Calculated properties

When the gas-phase dissociative electron attachment e⁻ + S2F2 → SSF + F⁻ (parent molecule: disulfur difluoride) is calculated with B2GP-PLYP-D3(BJ)//ωB97X-D3(BJ) (remark: not checked against measurements), the 0 K thermochemical limit for the reaction is -0.32 eV.
We ran ωB97M-V//ωB97X-D3(BJ) on the gas-phase dissociative electron attachment e⁻ + ReI5 → ReI4 + I⁻ (remark: not checked against measurements) and found that its 0 K thermochemical limit for the reaction is -1.72 eV.
We ran ωB97M-V//ωB97X-D3(BJ) on the gas-phase dissociative electron attachment e⁻ + RhCl4 → RhCl3⁻ + Cl (remark: not checked against measurements; a ground state's spin is unsure) and found that its 0 K thermochemical limit for the reaction is -2.48 eV.
When the electron-attachment-induced fragmentation of vapor-phase CHCl into CH⁻ and neutral Cl is calculated with B2GP-PLYP-D3(BJ)//ωB97X-D3(BJ) (remark: not checked against measurements; a ground state's spin is unsure), the 0 K thermochemical limit for the reaction is 2.73 eV.